First-principles data

r2SCAN on HSE06 geometries predicts that N on Ge's site next to Si on Ge's site in diamond-cubic Ge in Fd-3m (at the measured lattice, charge 0, spin 1/2, about Cs symmetry, nucleus: Ge with 3 Ge at 2.44 to 2.45 Å, with the most spin) has an integrated spin magnetization in the atom's Voronoi volume of 0.456 electrons. DD-PBE0 on HSE06 geometries predicts that Re_Ga in monoclinic InGaZnO₄ (IGZO) in P2/m, no. 10 (Ga and Zn ordered in rows, charge +1, spin 3/2, about C1 symmetry, nucleus: Re with 5 O at 1.92 to 2.09 Å, part of the defect and with the most spin) has an integrated spin magnetization in the atom's Voronoi volume of 2.211 electrons. r2SCAN on HSE06 geometries gives the Sn_In-V_P complex in zinc-blende indium phosphide in F4̄3m, no. 216 (charge +1, spin 1/2, about Cs symmetry, nucleus: In with 4 P at 2.55 to 2.57 Å, 7.27 Å from the atom with the most spin, mean of 2 alike) (remark: this charge is never the stable one) an integrated spin magnetization in the atom's Voronoi volume of 0.012 electrons. r2SCAN on HSE06 geometries predicts that Os on Ti's site in rutile TiO2 in P42/mnm (charge -1, spin 1/2, about C2h symmetry, nucleus: O with 3 Ti at 1.92 to 2.03 Å, 4.09 Å from the atom with the most spin, mean of 4 alike) has an integrated spin magnetization in the atom's Voronoi volume of 0.001 electrons. DFT-HSE06 predicts that P on Si's site next to Ti on Hf's site in HfSiO4 in I41/amd (charge 0, spin 1/2, about C2v symmetry, nucleus: Si with 4 O at 1.63 Å, 3.5 Å from the atom with the most spin, mean of 2 alike) has an integrated spin magnetization in the atom's Voronoi volume of 0.001 electrons. PBEsol on HSE06 geometries predicts that Pd on Ga's site in zinc-blende GaAs in F-43m (charge -1, spin 1, about C3v symmetry, nucleus: Ga with 4 As at 2.42 to 2.46 Å, 4.09 Å from the atom with the most spin, mean of 3 alike) (remark: the ground state is unsure; sensitive to the k-mesh) has an integrated spin magnetization in the atom's Voronoi volume of 0.006 electrons. DD-PBE0 on HSE06 geometries gives a vanadium dopant on a hafnium site in monoclinic hafnium oxide (charge -1, spin 1, about C1 symmetry, nucleus: Hf with 7 O at 2.07 to 2.26 Å, 3.39 Å from the atom with the most spin, mean of 2 alike) an integrated spin magnetization in the atom's Voronoi volume of 0.002 electrons. DD-PBE0 on HSE06 geometries predicts that the Bi_Si-V_Si complex in diamond cubic silicon (charge +1, spin 1, about Cs symmetry, nucleus: Si with 4 Si at 2.35 to 2.36 Å, 3.82 Å from the atom with the most spin, mean of 4 alike) (remark: the ground state is unsure) has an integrated spin magnetization in the atom's Voronoi volume of 0.030 electrons. PBEsol on HSE06 geometries gives Siᵢ in 3C-silicon carbide (3C polytype, charge +2, spin 1, about C3v symmetry, nucleus: Si with 4 C at 1.81 to 2.00 Å and 1 Si at 2.40 Å, 2.4 Å from the atom with the most spin, mean of 3 alike) (remark: the ground state is unsure; the cell is far too small for this state) an integrated spin magnetization in the atom's Voronoi volume of 0.040 electrons. DFT-HSE06 predicts that Mo_Ti in antiferrodistortive strontium titanate (charge 0, spin 1, about C4h symmetry, nucleus: Mo with 6 O at 1.96 to 2.02 Å, part of the defect and with the most spin) (remark: some of the distortion may be the host's own) has an integrated spin magnetization in the atom's Voronoi volume of 1.319 electrons, a site-projected net spin of s character (PAW sphere) of 0.005 electrons, a local p-channel spin population (PAW-sphere projection) of -0.001 electrons, an integrated d spin density inside the atomic PAW sphere of 1.236 electrons and an atomic f spin population ρf (PAW sphere) of 0.002 electrons. r2SCAN on HSE06 geometries gives the Ge_Y-Hf_Y complex in bixbyite yttrium oxide (charge -1, spin 1/2, on the Y site with 6 O at a mean 2.28 Å and the Y site with 6 O at a mean 2.28 Å, about C1 symmetry, nucleus: Y with 6 O at 2.27 to 2.33 Å, 3.3 Å from the atom with the most spin) an integrated spin magnetization in the atom's Voronoi volume of 0.056 electrons. r2SCAN on HSE06 geometries gives Ir_Zn in wurtzite zinc oxide in P6₃mc, no. 186 (charge 0, spin 3/2, about C3v symmetry, nucleus: Ir with 4 O at 2.13 to 2.15 Å, part of the defect and with the most spin) an integrated spin magnetization in the atom's Voronoi volume of 2.213 electrons. r2SCAN on HSE06 geometries gives the Ge_La-Hᵢ complex in hexagonal lanthanum oxide (charge +1, spin 1/2, about Cs symmetry, nucleus: La with 7 O at 2.34 to 2.68 Å, 3.46 Å from the atom with the most spin, mean of 2 alike) (remark: this charge is never the stable one) an integrated spin magnetization in the atom's Voronoi volume of 0.006 electrons. DFT-HSE06 gives the F_O-Nb_Zr complex in monoclinic zirconia (charge 0, spin 1, on the O site with 3 Zr at a mean 2.09 Å, about C1 symmetry, nucleus: Nb with 6 O at 2.09 to 2.28 Å and 1 F at 2.22 Å, part of the defect and with the most spin) an integrated spin magnetization in the atom's Voronoi volume of 1.501 electrons, a site-projected net spin of s character (PAW sphere) of 0.009 electrons, a local p-channel spin population (PAW-sphere projection) of 0.013 electrons and an integrated d spin density inside the atomic PAW sphere of 1.438 electrons. DD-PBE0 on HSE06 geometries predicts that Mg on Si's site next to Si on N's site in beta-Si3N4 in P63/m (charge -2, spin 1/2, on the N site with 3 Si at a mean 1.74 Å, about Cs symmetry, nucleus: Si with 4 N at 1.69 to 1.74 Å, 4.14 Å from the atom with the most spin, mean of 2 alike) has an integrated spin magnetization in the atom's Voronoi volume of 0.009 electrons. DFT-HSE06 predicts that the Ta_Hf-V_O complex in ordered Hf₀.₅Zr₀.₅O₂ in Pc, no. 7 (polar orthorhombic phase, Hf and Zr in alternate (001) planes, charge -2, spin 1/2, on the O site with 1 Hf and 2 Zr at a mean 2.11 Å, about C1 symmetry, nucleus: Hf with 7 O at 2.05 to 2.27 Å, 3.45 Å from the atom with the most spin) has an integrated spin magnetization in the atom's Voronoi volume of 0.001 electrons and an integrated d spin density inside the atomic PAW sphere of 0.001 electrons. r2SCAN on HSE06 geometries predicts that the Hf_Al-Oᵢ complex in α-alumina (charge 0, spin 1/2, about C1 symmetry, nucleus: Al with 7 O at 1.88 to 2.12 Å, 1.98 Å from the atom with the most spin) (remark: this charge is never the stable one) has an integrated spin magnetization in the atom's Voronoi volume of -0.005 electrons. DFT-HSE06 predicts that Cd_C in diamond (carbon) (charge 0, spin 1, about C3v symmetry, nucleus: Cd with 12 C at 1.89 to 2.57 Å, part of the defect, 1.92 Å from the atom with the most spin) has an integrated spin magnetization in the atom's Voronoi volume of 0.219 electrons, a site-projected net spin of s character (PAW sphere) of -0.021 electrons, a local p-channel spin population (PAW-sphere projection) of 0.261 electrons, an integrated d spin density inside the atomic PAW sphere of 0.134 electrons and an atomic f spin population ρf (PAW sphere) of 0.018 electrons. DD-PBE0 on HSE06 geometries predicts that Ga on Sn's site next to In on Sn's site in rutile SnO2 in P42/mnm (charge -1, spin 1/2, about Cs symmetry, nucleus: Sn with 6 O at 2.06 to 2.08 Å, 4.79 Å from the atom with the most spin, mean of 2 alike) has an integrated spin magnetization in the atom's Voronoi volume of 0.000 electrons.